DFT results

silicon (Si), Cu_{Si}, charge +1, spin 1, about C3v symmetry, nucleus: Si with 4 Si at 2.35 to 2.39 Å, 3.87 Å from the atom with the most spin, mean of 3 alike by DD-PBE0 on HSE06 geometries (remark: the ground state is unsure) → net spin on the atom (in its Voronoi cell) 0.018 electrons